Calculations on SiGe (F-43m) with N on 0.926% of the Ge sites (2.2×10²⁰ cm⁻³) (ordered alloy, periodic array of neutral dopants, at the undoped r2SCAN lattice, site symmetry 3m, no spin-orbit coupling) with r2SCAN meta-GGA (remark: not checked against measurements) yield a N character of the CBM of 1.3 % and an energy of the minority-spin conduction band edge relative to the majority-spin edge of -0.045 eV.